* near-interface oxygen vacancy in a-Y2O3/a-SiO2, 1.7 Å into the amorphous Y2O3 from interface 1, at a site bonded to 4 Y: HSE (remark: one site in one model; this method missed its lab check) isotropic hyperfine coupling constant A_iso of the 89Y nucleus with the most spin density, charge state +1 -146.8 MHz